PBE gives the (001) surface of ε-Ti2N [P42/mnm] (4.5 Å film) a DOS near EF (about ±0.2 eV) of 1.082 states/eV per atom.
r2SCAN+D3(BJ) predicts that a sheet of Bi2Sb2SeTe5 [Pm] (3 layers) (remark: doubtful) has an ionization potential of 5.15 eV.
HSE06@PBE predicts that a baddeleyite-type HfO2(001) slab (5.2 Å film) has an E_vac − E_CBM of 2.25 eV. Experiment gives HfO2 (phase not stated) an electron affinity of 2.5 eV.
MACE-MPA-0+D3(BJ) (machine-learned potential) gives monoclinic MgCdCl4 [P2/c] a G_Hill of 15.52 GPa and a Young's modulus (Voigt–Reuss–Hill average) of 38.97 GPa.
PBE gives neutral Se_Te in trigonal Cr2SeTe [P-3m1] (32-atom cell, from the pure elements) a formation enthalpy of -0.56 eV.
PBE+D3(BJ) predicts that monoclinic Mg4I5Br3 [Cm] (remark: doubtful) has a mh* (harmonic average over directions) of 0.745 mₑ.
r2SCAN gives a sheet of Sn3S2Se4 [C2/m] (1 layer) an ionization potential of 6.42 eV.
PBEsol gives a tetragonal ThBiSe(101) slab [P4/nmm] (11.6 Å film) (remark: doubtful) a DOS near EF (about ±0.2 eV) of 0.430 states/eV per atom.
PBE gives a trigonal In2PSb(11-20) slab [P3m1] (13.3 Å film) a surface energy of 0.28 J m-2.
r2SCAN predicts that trigonal Si3CSn2 [P3m1] has a DOS near EF (about ±0.4 eV) of 0.116 states/eV per atom.
HSE03 predicts that neutral v_S (site 3 of 4) in trigonal TiZrS4 [P3m1] (24-atom cell) has a largest atomic spin magnetic moment of 0.608 μB.
MEAM (force field) gives orthorhombic Co3Pd [Imm2] a bulk modulus B of 275 GPa.
PBEsol gives Si_Ga in trigonal GaAl2N3 [P3m1] (1 in 4) a ΔE_sub of 0.09 eV.
HSE06@PBE predicts that CsRbPtCl3Br3 [R3m] has a calculated bandgap of 2.80 eV.
optB86b-vdW predicts that a rock-salt LuBi(001) slab [Fm-3m] (12.3 Å film) has a DOS near EF (about ±0.2 eV) of 0.155 states/eV per atom.
r2SCAN gives a layered perovskite Sr2VO4(001) slab (18.9 Å film) a DOS near EF (about ±0.2 eV) of 0.322 states/eV per atom, a spin polarization ratio near the Fermi energy of 98.08 % and a largest atomic spin magnetic moment of 1.015 μB.
PBEsol predicts that the (010) surface of GeSc2SeTe3 [Imm2] (8.7 Å film) has an E_vac − E_CBM of 4.23 eV.
PBE+D3(BJ) predicts that neutral W_i in monoclinic W4S5Se3 [Pm] (24-atom cell) has a max. displacement of host atoms of 1.023 Å.
PBE gives tetragonal SnPb2Ge3 [I-4m2] a ΔHf of 0.19 eV atom⁻¹.
PBE predicts that orthorhombic LaPd2Pt3 [Cmmm] has a DOS near EF (about ±0.4 eV) of 0.702 states/eV per atom.
PBE+D3(BJ) gives an atomically thin sheet of rhombohedral VHfTaSe6 [R3] (2 layers) a WF of 5.09 eV.
PBE+D3(BJ) predicts that a sheet of BiSbI6 [R3] (3 layers) has a calculated Eg (direct) of 2.187 eV.
PBE predicts that Y2Sc2AlN5 [R3m] has a calculated electronic gap between occupied and empty levels of 0.144 eV.
PBE predicts that a tetragonal RuNiSi4(101) slab [P4/mmm] (6.4 Å film) (remark: doubtful: it includes the strain energy of another functional's geometry) has a surface energy of 1.10 J m-2.
r2SCAN gives orthorhombic RhCu2Ni [Pmm2] a DOS near EF (about ±0.4 eV) of 1.026 states/eV per atom.
PBEsol predicts that a (110) slab of CdS (about 10 Å thick, with Se for the outermost S) has an E_vac − E_CBM of 4.33 eV.
LDA predicts that neutral v_Na in tetragonal NaMnAs [P4/nmm] (24-atom cell, from the pure elements) (remark: doubtful: it includes the strain energy of another functional's geometry) has a formation enthalpy of 1.34 eV.
PBE gives P_O in infinite-layer SrFeO2 [P4/mmm] (12.5% P) a DOS near EF (about ±0.4 eV) of 0.553 states/eV per atom, a spin polarization ratio near the Fermi energy of -48.13 %, a total magnetic moment per cell of 13.27 μB and a largest atomic spin magnetic moment of 3.164 μB.
PBE gives the (11-20) surface of YInP2 [R-3m] (8.0 Å film) a mean nearest-neighbour (NN) spacing of 2.619 Å, a distance between the top and bottom atomic planes of the slab of 6.474 Å and a minimum nearest-neighbour distance of 2.565 Å.
r2SCAN predicts that SnSi3 [Fmm2] has a V/N of 24.7 Å3/atom.
MACE-MPA-0 (machine-learned potential) predicts that tetragonal Fe3Co2Ni [P4/mmm] has a bulk modulus B of 191 GPa.
MACE-MPA-0 (machine-learned potential) gives neutral O_i in B1 TaC (32-atom cell, Ta-rich) a formation enthalpy of 2.45 eV.